First-principles data

With transition-state theory on r²SCAN+rVV10, we obtain for the reaction O-H* + Si(OH)(OtBu)3 → O-Si(OtBu)3* + H2O (Si(OH)(OtBu)3 = tris(tert-butoxy)(hydroxy)silane) on methylated amorphous SiO2 (a model of SiOCH), with 2.8 Si-CH3 and 1.4 OH per nm² (1.45 nm² cell, gas at 10 Pa) (remark: this method missed its lab check on sticking probabilities; one patch of a glass that a learned potential made; the slab may have a lower form; with estimated vibrations) a common logarithm of the net per-site reaction rate in s⁻¹ at 150 °C, competition from other reactions ignored of -11.5, a common logarithm of the net per-site reaction rate in s⁻¹ at 250 °C, competition from other reactions ignored of -10.1, a common logarithm of the net per-site reaction rate in s⁻¹ at 350 °C, competition from other reactions ignored of -9.2 and a common logarithm of the net per-site reaction rate in s⁻¹ at 450 °C, competition from other reactions ignored of -8.5.